GGA-PBEsol gives a (110) slab of tetragonal RhPt$_4$ (I4/m) (t$_{film}$ = 13.1 Å) a surface energy of 2.43 J/m2.